crystal, symmetry, system, functional, remark, result
CoNiPt2, "P3m1, #156", -, PET-OMat-S (machine-learned potential), without LO-TO splitting, maximum zone-center phonon frequency (no LO-TO splitting) 279 cm⁻¹
Co3NiSi8, "Cmmm, #65", (010) plane strained biaxially by +1%, DFT-PBE, -, volume per atom 13.0 Å3/atom
Co4SnP, P-6m2, -, DFT-PBE, -, formation energy 0.06 eV per atom
ordered HfSn0.5Si0.25Ge0.25O4, "P-4m2, #115", -, DFT-PBE, -, CBM effective mass 0.51 mₑ
La2O6VZn, "P4/mmm, #123", -, PET-OMat-S (machine-learned potential), without LO-TO splitting, maximum zone-center phonon frequency (no LO-TO splitting) 708 cm⁻¹
TiTa3Co8, P3m1, -1.5% uniaxial strain along [0001], DFT (LDA), -, average DOS within approximately ±0.4 eV of the Fermi level 1.369 states/eV per atom; total energy per atom referenced to zero strain 3.383 meV per atom; tension-positive uniaxial stress -5.860 GPa
SnGeN2, Ima2, "+1.5% biaxial strain in the (001) plane, other dimensions held", PBE+D3, -, calculated band gap Eg 0.76 eV
W2Se3Te, P-3m1, -, PBE+D3(BJ), -, stiffness matrix element C13 13.64 GPa; stiffness matrix element C33 69.03 GPa; stiffness matrix element C44 24.34 GPa; Hill-averaged Poisson ratio 0.187
ordered In0.5Al0.5P0.5Sb0.5, "Pmm2, #25", (010) plane strained biaxially by -1.5%, DFT-PBE, -, total energy per atom referenced to zero strain 4.763 meV per atom; average in-plane stress (tensile positive) -1.693 GPa
ordered Ge0.875Si0.125, "P3m1, #156", (0001) plane strained biaxially by -1%, DFT-PBE, -, total energy per atom referenced to zero strain 2.302 meV per atom; average in-plane stress (tensile positive) -1.658 GPa
LiAg2AsO4, I-42m, -, SevenNet-l3i5 (machine-learned potential), -, volume per atom 13.9 Å3/atom
C8Rb, "P6/mmm, #191", (0001) plane strained biaxially by +1.5%, DFT-PBE, -, lattice constant a 5.047 angstrom; density 2.387 g cm⁻³; ⟨dNN⟩ 1.651 angstrom; distance from rubidium to the closest atom in its first coordination shell 3.213 angstrom; maximum first-shell bond length around rubidium 3.213 angstrom; perpendicular strain ε⊥ along the (0001) normal -1.839 %